DFT results

TlMnAs3S6 in P31c by r2SCAN and PBEsol+U => elastic stiffness constant C11 21.4 GPa, elastic stiffness constant C12 10.1 GPa, elastic stiffness constant C13 6.2 GPa, elastic stiffness constant C33 82.0 GPa, elastic stiffness constant C44 12.2 GPa, elastic stiffness constant C15 0.5 GPa
CdBeSe2 in Pmn21 by r²SCAN => elastic stiffness constant C44 38.9 GPa, elastic stiffness constant C55 35.4 GPa, elastic stiffness constant C66 17.2 GPa
verneite (Na2Ca3Al2F14) by r²SCAN => elastic stiffness constant C11 95.5 GPa, elastic stiffness constant C12 46.2 GPa, elastic stiffness constant C44 32.9 GPa
BaFe2Se3 in Pm by r2SCAN+rVV10 and PBEsol+U => elastic stiffness constant C44 22.5 GPa, elastic stiffness constant C55 9.6 GPa, elastic stiffness constant C66 21.5 GPa, elastic stiffness constant C15 2.9 GPa, elastic stiffness constant C25 1.0 GPa, elastic stiffness constant C35 -2.3 GPa